Calculated properties

| formula | space group | system | method | result |
|---|---|---|---|---|
| Al<sub>3</sub>InLa<sub>2</sub>Pd<sub>4</sub> | #21 | neutral point defect Pd<sub>Al</sub> (4-fold site), supercell size: 30 atoms, reference: pure elements | DFT (PBEsol) | ΔE<sub>f</sub> 0.32 eV |
| C<sub>2</sub>Mo<sub>2</sub>NbTa | #156 | neutral point defect B<sub>i</sub>, supercell of 24 atoms | r2SCAN meta-GGA | maximum atomic displacement in the host lattice 0.106 Å |